DFT results

CaAuZn11 intermetallic [C2/m, monoclinic] was studied in r2SCAN, where its bulk resistivity times mean free path along the axis where the product is largest equals 13.6 ×10⁻¹⁶ Ω m².
Within r2SCAN, Ni2PtZn intermetallic [P4/mmm, tetragonal] is found to have an interband ε_2 at 0.5 eV of 50, an interband ε_2 at 0.75 eV of 48, an interband ε_2 at 1 eV of 47, an interband ε_2 at 1.25 eV of 32, an interband ε_2 at 1.5 eV of 32 and an interband ε_2 at 2 eV of 21.
Ba8Ni6N7 (barium nickel nitride) [C2/c, monoclinic] was studied in r2SCAN, where its 5p orbital population per Ba atom (occupied states) equals 6.0, its Ba 5p-band center vs. VBM (occupied states) equals -13.71 eV, its 3d orbital population per Ni atom (occupied states) equals 8.7, its Ni 3d-band center vs. VBM (occupied states) equals -2.24 eV, its 2p orbital population per N atom (occupied states) equals 4.5 and its N 2p-band center vs. VBM (occupied states) equals -3.48 eV.
Within r²SCAN shifted to the HSE06 gap+SOC, CsNaBi [P-1] is found to have a calculated onset–gap separation (E_onset − E_gap) of 0.20 eV, an absorption threshold for vertical transitions at α = 10 μm⁻¹ of 1.06 eV, an α at 589 nm (direct transitions only) of 23 per μm and an ideal solar conversion efficiency of a 0.5 micron thick PV cell without phonon-assisted absorption of 5.2 %.
Within r2SCAN, Sc3RhIn2Al3 intermetallic [P-62m, hexagonal] is found to have a Drude plasma frequency of 3.20 eV, an RMS Fermi velocity of 5.06 ×10⁵ m/s, a ρ_0λ product of 25.0 ×10⁻¹⁶ Ω m², a smallest principal plasma frequency of 3.14 eV, a maximum plasma frequency of 3.23 eV and a resistivity–mean free path product along the best axis of 23.9 ×10⁻¹⁶ Ω m².
Ra2VS4 (radium vanadium sulfide) [P21/m, monoclinic] was studied in HSE06, where its calculated energy gap equals 1.90 eV.
Within r²SCAN+rVV10, In4As3Se [I-42m] is found to have a CIELAB lightness L* of 60, an a* (CIELAB colour) of -5, a color parameter b* of -10 and a C*_ab of 11.
Within r²SCAN+rVV10, Np2SnCl8 (neptunium tin chloride) [C2/m, monoclinic] is found to have a mean Np Bader volume of 20.4 Å³, a mean Sn Bader volume of 22.2 Å³ and a mean Cl Bader volume of 28.6 Å³.